Computed values

LAK on r2SCAN geometries predicts that a Zn atom (bonded to 4 O; 3.45 Å from the defect) at an O vacancy (charge 0; the missing O was bonded to 1 In, 1 Ga and 1 Zn; nearest metals Ga at 1.6 Å, In at 2.4 Å, Zn at 2.5 Å, Zn at 2.8 Å and In at 3.0 Å) in amorphous InGaZnO₄ quenched at 270 K/ps (remark: such values missed their lab check; a learned potential made the glass; it may ionize in a larger cell; the sign means little, as η is near 1) has a ⁶⁷Zn NQCC (C_Q) of 26.8 MHz.